* diamond (carbon), single vacancy adjacent to a single vacancy, charge 0, spin 1, about C2 symmetry, nucleus: C with 3 C at 1.49 to 1.51 Å, 2.73 Å from the atom with the most spin, mean of 2 alike: r²SCAN on HSE06 geometries (remark: the ground state is unsure; may be spin-contaminated; in a test radical the isotropic part was over 25% off the all-electron value) ¹³C isotropic hyperfine parameter a_iso 118 MHz, axial component b of the carbon-13 hyperfine tensor (A∥ = a + 2b) 28.2 MHz
* elemental silicon-I, substitutional Au atom adjacent to a substitutional In atom, total spin moment of 1 μB in the -1 charge state and 0 μB in the -2 charge state: DFT (r2SCAN) (remark: one charge would lose its carrier to a band; such barriers missed their lab check, and real ones can be far lower) Marcus barrier for conduction-band electron capture by the -1 charge state 0.13 eV, non-radiative hole-capture barrier by Marcus theory, starting from charge state -2 1.76 eV
* CaSi₂ (calcium disilicide) (R3̄m, #166), Si vacancy: DFT (r2SCAN) (remark: this method missed its lab check on diffusion in compounds) effective E_f of the defect in stoichiometric material at 300 °C 0.99 eV
* dissociation of adsorbed Ta(C₂H₅)F₄ into adsorbed TaF₄ and C₂H₅ on the Al-terminated Al₃Ta(110) surface: rev-vdW-DF2 (remark: this method puts whole depositions too far uphill) ΔE_rxn (species adsorbed separately) -0.10 eV
* yttrium-doped zinc blende AlN, 8.33 at.% on the cation sublattice, zero stress, one Al₄₄Y₄N₄₈ special quasirandom structure (SQS): DFT (r2SCAN) (remark: not checked against measurements) ΔE vs. wurtzite (B4) 67.3 meV per formula unit
* bare NiAl(110), intact adsorbed MeNH2, coverage 1.08 per nm²: r²SCAN on r²SCAN+rVV10 geometries Φ (with adsorbate) 3.69 eV
* amorphous oxide with a metal composition of In:Ga:Zn = 3:1:2, O atom (bonded to 2 In, 1 Ga and 1 Zn; to 1 In, 1 Ga and 2 Zn without the defect; 2.26 Å from the defect) at an O vacancy holding two H (charge 0; as two H on metals; the missing O was bonded to 1 In, 1 Ga and 2 Zn; nearest metals Zn at 1.9 Å, Ga at 1.9 Å, Zn at 2.2 Å, In at 2.8 Å and Ga at 3.4 Å): DFT (r2SCAN) (remark: such values missed their lab check; a learned potential made the glass) nuclear quadrupole coupling constant C_Q of ¹⁷O 4.00 MHz, asymmetry parameter of the nuclear quadrupole interaction 0.50
* clean (101̄0) facet of wurtzite-structure ZnO, reaction Zn* + Hacnac(g) → Zn(acnac)* + H* (on O) (acnac = 4-iminopent-2-en-2-olate) at a top Zn atom (originally bonded to 3 O), 1.34 nm² supercell: rev-vdW-DF2//r²SCAN+rVV10 (remark: not checked against measurements) ligand-uptake reaction energy -1.87 eV
* PtSi (platinum monosilicide) (Pnma, #62), off-center F on the Pt site: PBEsol + defect scattering theory (remark: not checked against measurements; the crystal distorts easily, so it may depend on the cell) orientationally averaged specific residual resistivity (dilute limit) 26.7 μΩ cm per at.%, a-axis residual resistivity per atomic percent in the dilute limit 22.1 μΩ cm per at.%, Δρ0,b/c in the dilute limit 26.7 μΩ cm per at.%, specific residual resistivity along the c axis (dilute limit) 31.3 μΩ cm per at.%
* hydrogen atom transfer from adsorbed SiH₂N(C(CH₃)(NCH(CH₃)₂))(CH(CH₃)₂) to the Co(0001) surface leaving adsorbed SiHN(C(CH₃)(NCH(CH₃)₂))(CH(CH₃)₂): optB88-vdW//rev-vdW-DF2 (remark: not checked against measurements) ΔE_rxn (species adsorbed separately) -0.16 eV
* amorphous Al₂O₃ with 7.2×10¹⁴ OH/cm², reaction [C5HF6O2]* + Mo(CO)6 → [C5HF6O2]Mo(CO)5* + CO at a full inhibitor layer of hexafluoroacetylacetone (enol) (bound by Hhfac + OH* → C5HO2F6* + H2O; 2.7 per nm²), surface cell area 1.11 nm²: rev-vdW-DF2//r²SCAN+rVV10 (remark: not checked against measurements; one patch of a glass that a learned potential made; the slab has a lower form) reaction energy from the separated reactants to the adsorbed products 0.93 eV, energy of the separated products relative to the separated reactants 1.07 eV
* NHN adsorbed on the Ru (0001) facet: rev-vdW-DF2 (remark: this method missed its lab check) formation energy (reference species: NH₃(g), H₂(g)) 1.10 eV